HISS gives V_O plus 2 N replacing 2 neighboring O, near the a-Al2O3/a-SiO2 heterointerface (1.2 Å into the amorphous Al2O3 from interface 1) (remark: one site in one model; includes a wider rearrangement of the stack; an unsure charge correction; the same calculation in HSE06 missed its lab check) a defect level (0/-1) above EV of a-Al2O3 of 4.49 eV and a defect level (-1/-2) above EV of a-Al2O3 of 5.05 eV.